{"compound": "BaScF", "space_group": "#139", "method": "DFT (r2SCAN)", "formation energy from the elements [eV per atom]": -2.02}
{"compound": "Cu2AuGe", "space_group": "P63/mmc", "method": "DFT (r2SCAN)", "formation energy from the elements [eV per atom]": 0.15}
{"compound": "BaInAlSi", "space_group": "I41", "method": "DFT (r2SCAN)", "formation energy from the elements [eV per atom]": -0.39}
{"compound": "Ta5Ga2P", "space_group": "#140", "method": "DFT (r2SCAN)", "formation energy from the elements [eV per atom]": -0.45}
{"compound": "Mo4Si", "space_group": "#198", "method": "DFT (r2SCAN)", "formation energy from the elements [eV per atom]": -0.01}
{"compound": "Cr2SnSe5", "space_group": "#11", "method": "r2SCAN+rVV10", "formation energy from the elements [eV per atom]": -0.65}
{"compound": "TiMnSi4", "space_group": "#22", "method": "DFT (r2SCAN)", "formation energy from the elements [eV per atom]": -0.29}
{"compound": "MoSbS4", "space_group": "P1", "method": "r2SCAN+rVV10", "formation energy from the elements [eV per atom]": -0.57}
{"compound": "PtAlCrSe4", "space_group": "#156", "method": "r2SCAN+rVV10", "formation energy from the elements [eV per atom]": -0.70}
{"compound": "RbAgSnBi2", "space_group": "#62", "method": "DFT (r2SCAN)", "formation energy from the elements [eV per atom]": -0.16}
{"compound": "Sr3LaMo3O12", "space_group": "#2", "method": "hybrid DFT (HSE06)", "formation energy from the elements [eV per atom]": -2.59}
{"compound": "Pd4H3", "space_group": "Pm-3m", "method": "DFT (LDA)", "formation energy from the elements [eV per atom]": -0.21}
{"compound": "TiPdSb", "space_group": "F-43m", "method": "DFT (r2SCAN)", "formation energy from the elements [eV per atom]": -0.56}
{"compound": "ZrCoNi4", "space_group": "#216", "method": "DFT (r2SCAN)", "formation energy from the elements [eV per atom]": -0.28}
{"compound": "Zr4W3Os9", "space_group": "Pm-3m", "method": "DFT (r2SCAN)", "formation energy from the elements [eV per atom]": 0.05}
{"compound": "Au2Sn3S4", "space_group": "R-3m", "method": "r2SCAN+rVV10", "formation energy from the elements [eV per atom]": -0.12}